Calculated properties

crystal, space group, system, experiment, method, remark, result
zincblende Ge0.5Si0.5, -, "indium-for-silicon substitution, ordered model, charge -1, no free-carrier scattering, 1e20 defects/cm³", -, PBEsol (partly with r2SCAN force constants) + T-matrix and Boltzmann transport, "the same calculation in r2SCAN missed its lab check on dopants that give free carriers; the real, disordered material conducts heat much less well", lattice thermal conductivity at 200 K 62.3 W/(m K); lattice thermal conductivity at 400 K 35.3 W/(m K); lattice thermal conductivity at 600 K 25.6 W/(m K)
InP, -, "hydrogen-for-phosphorus substitution, charge +2, H relaxed off the site, no free-carrier scattering, 1e20 defects/cm³", -, PBEsol (partly with r2SCAN force constants) + T-matrix and Boltzmann transport, the same calculation in r2SCAN missed its lab check on dopants that give free carriers; the defect's scattering is probably a little low, lattice thermal conductivity at 200 K 17.0 W/(m K); lattice thermal conductivity at 400 K 10.3 W/(m K); lattice thermal conductivity at 600 K 7.47 W/(m K)
ZnInGaO4, "R3m, no. 160", "lanthanum-for-zinc substitution, ordered model, charge +1, no free-carrier scattering, 1e20 defects/cm³, averaged over directions", -, HSE06 (partly with r2SCAN force constants) + T-matrix and Boltzmann transport, "the same calculation in r2SCAN missed its lab check on dopants that give free carriers; the defect's scattering is probably a little low; the real, disordered material conducts heat much less well", lattice thermal conductivity at 200 K 22.7 W/(m K); lattice thermal conductivity at 400 K 11.7 W/(m K); lattice thermal conductivity at 600 K 8.10 W/(m K)
GaAs, -, "nitrogen interstitial, charge -1, no free-carrier scattering, 1e20 defects/cm³", -, r2SCAN + T-matrix and Boltzmann transport, "this method missed its lab check on dopants that give free carriers; the defect's scattering is probably a little low; rough, as an atom is too loosely held to be harmonic", lattice thermal conductivity at 200 K 23.6 W/(m K); lattice thermal conductivity at 400 K 14.7 W/(m K); lattice thermal conductivity at 600 K 10.8 W/(m K)
α-Al2O3, -, "indium-for-aluminum substitution, charge -2, In relaxed off the site, no free-carrier scattering, 1e20 defects/cm³, averaged over directions", -, r2SCAN + T-matrix and Boltzmann transport, this method missed its lab check on dopants that give free carriers; the defect's scattering is probably a little low; may not be converged in the phonon mesh, lattice thermal conductivity at 200 K 38.7 W/(m K); lattice thermal conductivity at 400 K 19.3 W/(m K); lattice thermal conductivity at 600 K 13.7 W/(m K)
MgO, -, "chromium-for-magnesium substitution, charge +1, 3 unpaired electrons, no free-carrier scattering, 1e20 defects/cm³", -, PBEsol (partly with r2SCAN force constants) + T-matrix and Boltzmann transport, the same calculation in r2SCAN missed its lab check on dopants that give free carriers; the defect's scattering is probably a little low; leaves out scattering by the defect's spin or reorientation, lattice thermal conductivity at 200 K 75.1 W/(m K); lattice thermal conductivity at 400 K 35.8 W/(m K); lattice thermal conductivity at 600 K 22.7 W/(m K)
wurtzite AlN, P63mc, "Pb on Al's site, charge -1, no free-carrier scattering, 1e20 defects/cm³, averaged over directions", -, r2SCAN + T-matrix and Boltzmann transport, this method missed its lab check on dopants that give free carriers; the defect's scattering is probably a little low, lattice thermal conductivity at 200 K 108 W/(m K); lattice thermal conductivity at 400 K 79.3 W/(m K); lattice thermal conductivity at 600 K 61.6 W/(m K)
monoclinic HfO2, P21/c, "Sn on Hf's site, neutral, 1e20 defects/cm³, averaged over directions", -, PBEsol (partly with r2SCAN force constants) + T-matrix and Boltzmann transport, the same calculation in r2SCAN missed its lab check; the host's anharmonic force constants fit less well than usual, lattice thermal conductivity at 200 K 20.3 W/(m K); lattice thermal conductivity at 400 K 9.21 W/(m K); lattice thermal conductivity at 600 K 6.18 W/(m K)
InAs, -, -, thermal conductivity 0.27 W/(cm K) (zincblende), r2SCAN + Boltzmann transport (3- and 4-phonon and isotope scattering), the host's gap nearly or wholly closes in this functional; only informally compared with measurements, lattice thermal conductivity at 200 K 41.0 W/(m K); lattice thermal conductivity at 300 K 24.2 W/(m K); lattice thermal conductivity at 400 K 16.7 W/(m K); lattice thermal conductivity at 600 K 9.86 W/(m K)
alpha-Ga2O3, "R-3c, no. 167", "iron-for-gallium substitution, neutral, 5 unpaired electrons, 1e20 defects/cm³, averaged over directions", -, PBEsol (partly with r2SCAN force constants) + T-matrix and Boltzmann transport, the same calculation in r2SCAN missed its lab check; leaves out scattering by the defect's spin or reorientation, lattice thermal conductivity at 200 K 26.1 W/(m K); lattice thermal conductivity at 400 K 10.8 W/(m K); lattice thermal conductivity at 600 K 7.03 W/(m K)
rutile GeO2, P42/mnm, "N on O's site, neutral, 1 unpaired electron, 1e20 defects/cm³, averaged over directions", -, r2SCAN + T-matrix and Boltzmann transport, this method missed its lab check; leaves out scattering by the defect's spin or reorientation, lattice thermal conductivity at 200 K 91.8 W/(m K); lattice thermal conductivity at 400 K 36.3 W/(m K); lattice thermal conductivity at 600 K 22.7 W/(m K)
3C-SiC, F-43m, "Ru on Si's site, neutral, 1e20 defects/cm³", -, r2SCAN + T-matrix and Boltzmann transport, this method missed its lab check; may not be converged in the phonon mesh, lattice thermal conductivity at 200 K 302 W/(m K); lattice thermal conductivity at 400 K 178 W/(m K); lattice thermal conductivity at 600 K 127 W/(m K)